The reaction O-[C5H13O2Si]* + RuCp2 → O-Ru(C5H5)* + [C5H13O2Si]C5H5 (RuCp2 = bis(cyclopentadienyl)ruthenium) at a full inhibitor layer of trimethoxy(propyl)silane (bound by Si(nPr)(OMe)3 + H* → SiC5H13O2* + CH4O; 2.8 per nm²), less one molecule per cell, on non-crystalline SiO2 with 4.1 surface OH groups per square nanometer (1.45 nm² cell, gas at 10 Pa) was studied in transition-state theory on rev-vdW-DF2//r2SCAN+rVV10 (remark: not checked against measurements; a higher saddle may lie on the way; from a constrained structure, not a true saddle; one patch of a glass that a learned potential made; the separated products may be too high; the slab has a lower form; with estimated vibrations), where its log10 of the net rate per site in s⁻¹ at 150 °C, ignoring competing reactions equals -38.9, its log10 of the net rate per site in s⁻¹ at 250 °C, ignoring competing reactions equals -31.6 and its log10 of the net rate per site in s⁻¹ at 350 °C, ignoring competing reactions equals -26.7.